optB88-vdW run on Sn₃Nb₂S₁₀ [No. 12], +1.5% [010]/[100] shear strain (remark: doubtful) finished: harmonic mean of the directional hole effective masses = 0.826 mₑ
GGA-PBEsol run on Al₂In₃P₅ [No. 160], (11-20) biaxial strain, ε = -2% finished: harmonic mean of the directional hole effective masses = 0.247 mₑ, strain energy per atom = 8.393 meV per atom, ⟨σ∥⟩ (tension positive) = -2.906 GPa
vdW-DF-C09 run on Zn₃MgPb₂S₆ [No. 6] finished: harmonic mean of the directional hole effective masses = 0.701 mₑ
BEEF-vdW run on CO [No. 62], 2 GPa (remark: doubtful) finished: harmonic mean of the directional hole effective masses = 4.838 mₑ
r2SCAN meta-GGA run on Zn₂HgSnS₄ [No. 121], -3% biaxial (001) strain at constant perpendicular cell length finished: harmonic mean of the directional hole effective masses = 1.476 mₑ, strain energy per atom = 17.49 meV per atom, ⟨σ∥⟩ (tension positive) = -4.027 GPa
DFT-LDA run on CHI₃ [No. 173], 3 GPa finished: harmonic mean of the directional hole effective masses = 0.587 mₑ
r2SCAN meta-GGA run on ZrSrSe₃ [No. 62], uniaxial strain ∥ [001]: +1% finished: harmonic mean of the directional hole effective masses = 0.417 mₑ, strain energy per atom = 0.448 meV per atom, uniaxial stress (tension positive) = 0.568 GPa
DFT-LDA run on BiLiCa [No. 129] finished: harmonic mean of the directional hole effective masses = 0.157 mₑ
GGA-PBEsol run on Ga₂S₃ [No. 109], uniaxial strain ∥ [001]: +2% finished: harmonic mean of the directional hole effective masses = 0.599 mₑ, strain energy per atom = 1.194 meV per atom, uniaxial stress (tension positive) = 0.979 GPa
GGA-PBEsol run on Zn₃Mg₃S₅Se [No. 1] finished: harmonic mean of the directional hole effective masses = 0.511 mₑ
HSE06 hybrid DFT run on AlLu₄SiNO₈ [No. 14] (remark: doubtful) finished: harmonic mean of the directional hole effective masses = 3.748 mₑ
r2SCAN+D3(BJ) run on C6H6GaIO2 [P-1] (remark: doubtful) finished: harmonic mean of the directional hole effective masses = 3.039 mₑ